tetragonal PtCo3Al4 [#123]
functional: SevenNet-l3i5 (machine-learned potential)
volume: 12 Å³ per atom

magnesium scandium sulfide thiospinel
functional: r2SCAN
lattice constant a: 10.66 Å
measured: a = 10.63 Å (spinel)

trigonal BeZn2SSe2 [#156], (11-20)-oriented surface, 7.6 Å thick
functional: PBEsol+D3(BJ)
ionization potential: 5.9 eV

orthorhombic Hf2ZrSnO8 [#71]
functional: PBEsol
hole mass (harmonic mean over directions): 1.888 m_e
energy of mixing from HfSnO4 and HfZrO4 in the Cmmm structure: 16.07 meV/atom

trigonal NbBiCl [#156], atomically thin sheet, 1 layer thick
functional: rev-vdW-DF2
work function: 4.1 eV

LiSbO2 [P4mm]
functional: rev-vdW-DF2
energy of formation: -1.7 eV per atom

monoclinic TaMoSe4 [#8], atomically thin sheet, 1 layer thick
functional: LDA
work function: 5.7 eV

TiB [Pnma], (010) surface, 9.1 Å film
functional: r2SCAN
work function: 3.9 eV

InGaAsSb [P3m1], (11-20) surface, 6.4 Å film
functional: PBEsol
electron affinity: 4.6 eV

MgScAlO4 [R3m], (11-20) surface, 6.5 Å film
functional: SevenNet-l3i5 (machine-learned potential)
surface energy: 1.2 J/m²

SiGe5C4 [Cm]
functional: PBE
density: 5.266 g/cm³
mean distance to the nearest neighbour: 1.936 Å
lattice constant a: 19.22 Å
lattice constant b: 3.064 Å
lattice constant c: 4.841 Å
β of the conventional cell: 103.6 °

orthorhombic Hf2ZrNbO8 [#38], neutral native niobium interstitial, 24-site supercell
functional: PW91
remark: doubtful
density of states within about 0.4 eV of the Fermi level: 0.374 states/eV per atom